CaMg6Y (P4/mmm) | hybrid DFT (HSE06) | calculated band gap: 0.00 eV
SrCo2In2 (I4/mmm) | DFT (PBEsol) | bulk modulus: 85 GPa
Cu2Zn3O5 (R3m), on the lattice of Cd2Zn3O5 | HSEsol | density of states within about 0.2 eV of the Fermi level: 0.272 states/eV per atom
LiZrPtIn (F$\bar{4}$3m, cubic) | HLE16 | mean electron mass: 0.81 m_e
FeRh$_{2}$In (P4/mmm, tetragonal) | DFT (r2SCAN) | density of states within about 0.2 eV of the Fermi level: 0.568 states/eV per atom | mean Fermi velocity: 3.422 10⁵ m/s | spin polarisation near the Fermi level: -43.00 % | largest spin moment on one atom: 3.482 μB
CuAu2In (P4/mmm) | DFT (PBEsol) | density of states within about 0.2 eV of the Fermi level: 0.286 states/eV per atom | mean Fermi velocity: 11.55 10⁵ m/s | shear modulus (Hill average): 25.48 GPa | Young's modulus (Hill average): 71.98 GPa | elastic constant C11: 171.2 GPa | elastic constant C12: 100.8 GPa
Sr2MnO4 (I4/mmm), -1.2% biaxial strain in the (100) plane | DFT (r2SCAN) (remark: not the ground state) | net moment: 0.43 μB/atom
BaNi3Cu2 (P6/mmm) | DFT (PBEsol) | density of states within about 0.2 eV of the Fermi level: 0.866 states/eV per atom | shear modulus (Hill average): 49.45 GPa | Young's modulus (Hill average): 129.4 GPa | elastic constant C11: 161.2 GPa | elastic constant C12: 81.70 GPa | elastic constant C13: 79.73 GPa
LuO2 (C2/m) | HSE06+BSE (remark: doubtful) | binding energy of the lowest direct exciton: 1.985 eV | energy of the lowest bright exciton: 3.957 eV | refractive index at 589 nm with excitons: 1.997
Al$_{3}$As$_{2}$Sb (P3m1, trigonal), +1% biaxial strain in the (0001) plane | PET-MAD-S 1.6 (machine-learned potential) | energy relative to the unstrained cell: 2.044 meV/atom | mean in-plane stress, positive in tension: 1.290 GPa
Ti4Pt4In2BiSb (I-4), +3% uniaxial strain along [110] | PET-OMAD-S (machine-learned potential) | volume: 20.0 Å³/atom
BaCdLa2O5 (Immm) | DFT (r2SCAN) | mean electron mass: 0.82 m_e
WHfS$_{4}$ (P$\bar{6}$m2, hexagonal) | DFT (LDA) (remark: without LO-TO splitting) | top optical phonon: 416 cm-1
Rb$_{2}$GeF$_{2}$Cl$_{4}$ (I4/mmm, tetragonal) | DFT (r2SCAN) | lowest optical phonon at the zone centre (negative if imaginary): -37.08 cm⁻¹ | mean electronic relative permittivity: 2.435 | long-wavelength refractive index (mean over directions): 1.560 | birefringence (extraordinary less ordinary index): -0.087
HfTa2N (P4/nmm), at 2 GPa | DFT (LDA) | density of states within about 0.2 eV of the Fermi level: 0.662 states/eV per atom
Cr$_{3}$MnIn$_{2}$ (P4mm, tetragonal) | DFT (PBEsol) (remark: doubtful; without LO-TO splitting) | top optical phonon: 261 cm-1
LaHfBiO$_{6}$ (P312, trigonal) | HSE06+BSE (remark: doubtful) | binding energy of the lowest direct exciton: 0.806 eV | refractive index at 589 nm with excitons: 2.166
Na2HfTeO6 (R-3) | MACE-MPA-0 (machine-learned potential) (remark: without LO-TO splitting) | top optical phonon: 779 cm-1
SnGeSi (C2/m, monoclinic), -2.4% biaxial strain in the (100) plane | DFT (r2SCAN) | lattice constant a: 13.84 Å | lattice constant b: 4.046 Å | lattice constant c: 5.770 Å | density: 4.943 g/cm³ | mean distance to the nearest neighbour: 2.452 Å | shortest distance from Sn to its first shell of neighbours: 2.579 Å
CsScS$_{2}$O$_{8}$ (P$\bar{3}$m1, trigonal) | r2SCAN+D3(BJ)-ATM (remark: doubtful) | hole mass (harmonic mean over directions): 3.822 m_e
germanium monoselenide (I4/mmm, tetragonal), at 2 GPa | optB88-vdW | density of states within about 0.2 eV of the Fermi level: 0.141 states/eV per atom
Zr$_{2}$TaRu$_{6}$In$_{3}$ (Cmmm, orthorhombic) | hybrid DFT (HSE06) | transverse speed of sound in a polycrystal: 3.074 km/s | elastic Debye temperature: 401.3 K
BaCa$_{3}$Ge$_{8}$ (R32, rhombohedral), -4.5% uniaxial strain along [0001], other dimensions held | PET-MAD-S 1.6 (machine-learned potential) | lowest optical phonon at the zone centre (negative if imaginary): -52.91 cm⁻¹
scandium aluminate (P2$_{1}$/m, monoclinic), -1.5% biaxial strain in the (100) plane | DFT (LDA) | calculated band gap: 4.89 eV